SrIn2F8 (C2/m) | r2SCAN | E_hull: 0.0 meV per atom | crystal binding energy relative to isolated atoms: 4.45 eV atom⁻¹ | density ρ: 5.83 g/cm³